Computed values

H monomer on Hf(0001) | PBEsol | closest Hf separation at the diffusion saddle point (lowest-barrier hop): 2.02 Å | adatom height at the transition state of the easiest hop, relative to the clean surface's outermost atom: 1.26 Å | unsigned Hirshfeld spin moment of the adatom in the transition state for the easiest hop: 0.00 μ_B